Simulation summary

pseudomorphic ruthenium on the bare (100) face of cubic-phase TaN, 2-ML overlayer; r2SCAN+rVV10 (remark: includes a change of the substrate itself; a form with a torn or sheared substrate is lower; a soft, vacancy-free slab, unlike the real crystal; the slab's layers can slide, which moves energies by 0.2 eV); E$_{vac}$ − E$_F$ 4.44 eV; d$_{min}$(first layer–N_sub) 2.08 angstrom; net Bader charge per atom of the first layer -0.24 e; surface-layer spin moment per atom, magnitude, from Hirshfeld analysis 2.21 μ_B; ε$_d$ − E$_F$ (top layer) -1.26 eV